DFT results

NiCo6Ge [P-6m2]; DFT (LDA); atomic volume: 10.3 Å3/atom
Bi2CuAuBa2 [#187], pressure: 6 GPa; DFT-r2SCAN; lattice parameter along the a axis: 4.736 Å; density ρ: 9.229 g/cm³; average nearest-neighbor distance: 2.991 Å; average distance from the Bi site to its 3 nearest neighbors: 2.734 Å
La6C2InSb [Fm-3m]; DFT-PBEsol; formation energy from the elements: -0.47 eV/atom
LaLuAsBi [#160]; MACE-MPA-0 (machine-learned potential); formation energy from the elements: -1.18 eV/atom
Rh2Pt4In7Sn [Pm], -1.6% uniaxial strain along [100]; DFT-r2SCAN; atomic volume: 20.8 Å3/atom
CoOsZr2 [#166], -1.5% equibiaxial strain in (110); SevenNet-0 (machine-learned potential) (remark: not the ground state); strain energy: 3.675 meV per atom; average of the two in-plane principal stresses (tension taken as positive): -2.304 GPa
HfNbSTe3 [#156]; rVV10; electronic density of states near the Fermi level (within about 0.2 eV): 0.731 states/eV per atom
BaLaTi2O6 [P4/mmm]; DFT-HSE06; calculated band gap E_g: 0.00 eV